trigonal Al2Ni (space group P-3m1), uniaxial [0001] strain of -1.6% | PW91 | calculated Eg 0.0 eV